Computed values

magnesium boride (MgB) in P6$_3$/mmc; optB88-vdW; volume: 13.3 Å³ per atom
Ge2BiGaTe5 in R3m, at 3 GPa; DFT-LDA; calculated E$_g$: 0.00 eV
Ni-Rh-Co compound NiRhCo$_2$ in P3m1; revPBE; net magnetization: 1.15 μ_B/atom
1T-HfSe$_2$ in P-3m1, (0001) biaxial strain, ε = -1%; PBE+D3(BJ); volume: 23.8 Å³ per atom
molybdenum tungsten selenide (Mo$_3$WSe$_8$) in Pmm2, (010) biaxial strain, ε = +1.5%; r2SCAN+rVV10; hole conductivity effective mass (directional harmonic mean): 0.767 m_0
Ta2O5 in Pmmn; DFT (PBE); average electron effective mass: 0.47 m_0
Rb-Li-Au compound RbLiAu$_2$ in P4/mmm; BLYP (remark: doubtful); mean Fermi speed: 6.145 10⁵ m/s
magnesium manganese telluride (MgMnTe$_2$) in P-4m2, uniaxial strain ∥ [001]: +2.4%, transverse dimensions constant; r2SCANh; net magnetization: 0.00 μ_B/atom